Task: estimate the r2SCAN+rVV10 result for WAs2Te2 (P3m1).
Answer: mass per unit volume 7.54 g/cm3, energy relative to the most stable decomposition products 28 meV/atom and crystal binding energy relative to isolated atoms 3.95 eV per atom

Q: What does r2SCAN+D4 give for ZnNBr2 (P2/m)?
A: The mass per unit volume is 3.34 g/cm3 and the energy relative to the most stable decomposition products is 154 meV/atom.

Task: estimate the DFT (r2SCAN) result for ordered Ba0.5Sr0.5Be2N2 (P4/m).
Answer: mass per unit volume 4.12 g/cm3, energy relative to the most stable decomposition products 28 meV/atom and crystal binding energy relative to isolated atoms 4.98 eV per atom

Task: estimate the r2SCAN+rVV10 result for PtLaH3 (Cmcm).
Answer: mass per unit volume 9.49 g/cm3, energy relative to the most stable decomposition products 39 meV/atom, crystal binding energy relative to isolated atoms 4.14 eV per atom and electronic DOS g(EF) 0.35 per eV per atom